Computed values

Compound	Case	Functional	Remark	E_mix (reference: In6Se3Te2S and Ga6Se3Te2S sheets of the same type) [meV per atom]
InGa5Se3Te2S	sheet	PET-OMat-S (machine-learned potential)	doubtful: the cell and its end members may not have kept one structure	12.50